* Mg₅P₈ (C2/m): r²SCAN+SOC magnitude of the valence-band spin splitting 0.00 meV, valence-band spin-splitting coefficient α 0.00 eV Å, SOC-induced conduction-band spin splitting 0.00 meV, SOC-induced spin-splitting parameter α (conduction band) 0.00 eV Å